Simulation summary

- α-Ga₂O₃ (R-3c) doped with Sn on 3.12% of the Ga sites (1.3×10²¹ cm⁻³), periodic dopants in charge state q = 0, undoped lattice parameters from r2SCAN, w/o SOC: DFT (r2SCAN) (remark: the same calculation in HSE06 missed its lab check) Fermi level above the valence band edge 4.696 eV, optical effective mass of the electrons 0.445 m_e, unscreened plasma energy 2.00 eV
- cubic ZnS:Br (F-43m) with Br_S on 1.56% of S sites, 4.0×10²⁰ cm⁻³, periodic dopants in charge state q = 0, undoped lattice parameters from r2SCAN, w/o SOC: LAK on r2SCAN geometries (remark: the same calculation in HSE06 missed its lab check) Fermi level above the valence band edge 3.847 eV, rise of the absorption edge 0.719 eV, optical effective mass of the electrons 0.379 m_e, unscreened plasma energy 1.20 eV
- rhombohedral InGaZnO₄ (R3m) with Ta substituting for 11.1% of the Zn (1.4×10²¹ dopants per cm³), crystalline, Ga and Zn in distinct layers, ordered neutral dopants, lattice constants fixed at pristine r2SCAN values, dopant site symmetry m, SOC neglected: HSE06 on r2SCAN geometries (remark: this method missed its lab check; another form is close in energy, and other methods may prefer it) Fermi level above the valence band edge 4.806 eV, rise of the absorption edge 1.817 eV, optical effective mass of the electrons 0.594 m_e, unscreened plasma energy 2.51 eV
- P63mc phase of GaN incorporating 2.7×10²¹ Hf atoms per cm³ in place of 6.25% of its Ga atoms, periodic dopants in charge state q = 0, undoped lattice parameters from r2SCAN, w/o SOC: DFT (r2SCAN) (remark: the same calculation in HSE06 missed its lab check; the Fermi level is uncertain) Fermi level above the valence band edge 4.174 eV, rise of the absorption edge 2.172 eV
- W-doped InGaZnO₄ (R3m, 6.25% of Ga sites, 7.7×10²⁰ cm⁻³), Ga/Zn layer-ordered crystal, charge-neutral dopants repeated periodically, cell at the pristine-host r2SCAN lattice, dopant site 3m, spin-orbit omitted: TASK on r2SCAN geometries (remark: the same calculation in HSE06 missed its lab check; another form is close in energy, and other methods may prefer it) Fermi level above the valence band edge 3.586 eV, rise of the absorption edge 0.914 eV, optical effective mass of the electrons 0.408 m_e, unscreened plasma energy 1.61 eV
- rhombohedral InGaZnO₄ (R3m) with Ge substituting for 11.1% of the Zn (1.4×10²¹ dopants per cm³), crystalline, Ga and Zn in distinct layers, ordered neutral dopants, lattice constants fixed at pristine r2SCAN values, dopant site symmetry m, SOC neglected: TASK on r2SCAN geometries (remark: the same calculation in HSE06 missed its lab check) Fermi level above the valence band edge 4.366 eV, rise of the absorption edge 1.700 eV, optical effective mass of the electrons 0.601 m_e, unscreened plasma energy 2.50 eV
- Zn₂SnO₄ (P₄₁₂₂) with 6.25% of the Zn sites occupied by Ti (1.5×10²¹ cm⁻³), periodically repeated neutral dopants, site with 6 O neighbors and point symmetry 2, r2SCAN lattice constants of the pristine host, no SOC: DFT (r2SCAN) (remark: the same calculation in HSE06 missed its lab check; the Fermi level is uncertain) Fermi level above the valence band edge 3.443 eV, rise of the absorption edge 1.431 eV
- Cl:CdSe in the wurtzite (P6₃mc) structure at [Cl] = 4.9×10²⁰ cm⁻³, i.e. 2.78% of the Se sites, periodic doping, neutral charge state, lattice vectors held at pristine r2SCAN+rVV10 values, SOC off: HSE06 on r2SCAN geometries (remark: this method missed its lab check) Fermi level above the valence band edge 2.583 eV, rise of the absorption edge 1.182 eV, optical effective mass of the electrons 0.317 m_e, unscreened plasma energy 1.46 eV
- P-site-doped GaP (F-43m) with 3.9×10²⁰ Te atoms per cm³ (1.56% of that sublattice), periodic dopants in charge state q = 0, undoped lattice parameters from r2SCAN, w/o SOC: DFT (r2SCAN) (remark: the same calculation in HSE06 missed its lab check; the sampled k-points may miss some valleys) Fermi level above the valence band edge 1.967 eV, optical effective mass of the electrons 0.395 m_e, unscreened plasma energy 1.16 eV
- C2/m β-Ga₂O₃ with 1.67% Ce substitution on the Ga sublattice (6.3×10²⁰ dopants/cm³), periodically repeated neutral dopants, site with 6 O neighbors, r2SCAN lattice constants of the pristine host, no SOC: DFT (r2SCAN) (remark: the same calculation in HSE06 missed its lab check; dopant states pin the Fermi level, so the carrier count is an estimate) Fermi level above the valence band edge 3.430 eV, rise of the absorption edge 0.468 eV
- α-Ga2O3 (R-3c) with Ta on 6.25% of the Ga sites (2.6×10²¹ cm⁻³), periodic array of neutral dopants, at the undoped r2SCAN lattice, no spin-orbit coupling: TASK on r2SCAN geometries (remark: the same calculation in HSE06 missed its lab check; the band is ill-defined, so it's taken as rigid; dopant states pin the Fermi level, so the carrier count is an estimate) Fermi level above the valence band edge 5.304 eV
- GaN (P63mc) with Zr on 6.25% of the Ga sites (2.7×10²¹ cm⁻³), periodic array of neutral dopants, at the undoped r2SCAN lattice, no spin-orbit coupling: LAK on r2SCAN geometries (remark: the same calculation in HSE06 missed its lab check; dopant states pin the Fermi level, so the carrier count is an estimate) Fermi level above the valence band edge 4.267 eV, rise of the absorption edge 1.792 eV, optical effective mass of the electrons 0.541 m_e, unscreened plasma energy 2.08 eV
- Ta-substituted β-Ga₂O₃ (C2/m, Ta on Ga sites, Ta/(Ta+Ga) = 8.33 at.%, 3.2×10²¹ cm⁻³), charge-neutral periodic doping, site bonded to 6 oxygen atoms, cell fixed to the undoped r2SCAN lattice, dopant site symmetry m, no spin-orbit interaction: TASK on r2SCAN geometries (remark: the same calculation in HSE06 missed its lab check; dopant states pin the Fermi level, so the carrier count is an estimate) Fermi level above the valence band edge 5.391 eV, rise of the absorption edge 1.343 eV, optical effective mass of the electrons 0.493 m_e, unscreened plasma energy 1.88 eV
- ZnO:Sc (P6₃mc) with [Sc] = 5.9×10²⁰ cm⁻³ (1.39% of Zn sites), periodic dopants in charge state q = 0, undoped lattice parameters from r2SCAN, w/o SOC: TASK on r2SCAN geometries (remark: the same calculation in HSE06 missed its lab check) Fermi level above the valence band edge 2.857 eV, rise of the absorption edge 0.883 eV, optical effective mass of the electrons 0.401 m_e, unscreened plasma energy 1.42 eV
- cubic BN (F-43m) with Si on 1.56% of the B sites (1.3×10²¹ cm⁻³), periodic array of neutral dopants, at the undoped r2SCAN lattice, no spin-orbit coupling: HSE06 on r2SCAN geometries (remark: this method missed its lab check) Fermi level above the valence band edge 6.101 eV, optical effective mass of the electrons 0.404 m_e, unscreened plasma energy 2.13 eV
- Zn₂SnO₄ (P₄₁₂₂) with 3.12% of the O sites occupied by Cl (1.5×10²¹ cm⁻³), supercell with periodic neutral dopants, first shell 3 Zn and 1 Sn, lattice vectors of the undoped host (r2SCAN), local symmetry 1, scalar-relativistic (no SOC): TASK on r2SCAN geometries (remark: the same calculation in HSE06 missed its lab check) Fermi level above the valence band edge 4.155 eV, rise of the absorption edge 1.261 eV, optical effective mass of the electrons 0.496 m_e, unscreened plasma energy 2.07 eV
- anatase TiO2 (I41/amd) with H on 3.12% of the O sites (1.8×10²¹ cm⁻³), periodic array of neutral dopants, at the undoped r2SCAN lattice, no spin-orbit coupling: LAK on r2SCAN geometries (remark: the same calculation in HSE06 missed its lab check; the Fermi level is uncertain) Fermi level above the valence band edge 3.311 eV
- AlP (F-43m) with Te on 3.12% of the P sites (7.6×10²⁰ cm⁻³), periodic array of neutral dopants, at the undoped r2SCAN lattice, no spin-orbit coupling: HSE06 on r2SCAN geometries (remark: this method missed its lab check; the Fermi level is uncertain) Fermi level above the valence band edge 2.572 eV
- cubic ZnS (F-43m) with Cl on 1.56% of the S sites (4.0×10²⁰ cm⁻³), periodic array of neutral dopants, at the undoped r2SCAN lattice, no spin-orbit coupling: LAK on r2SCAN geometries (remark: the same calculation in HSE06 missed its lab check) Fermi level above the valence band edge 3.811 eV, rise of the absorption edge 0.682 eV, optical effective mass of the electrons 0.389 m_e, unscreened plasma energy 1.19 eV
- As-site-doped AlAs (F-43m) with 6.8×10²⁰ S atoms per cm³ (3.12% of that sublattice), periodic dopants in charge state q = 0, undoped lattice parameters from r2SCAN, w/o SOC: DFT (r2SCAN) (remark: the same calculation in HSE06 missed its lab check) Fermi level above the valence band edge 2.138 eV, optical effective mass of the electrons 0.417 m_e, unscreened plasma energy 1.50 eV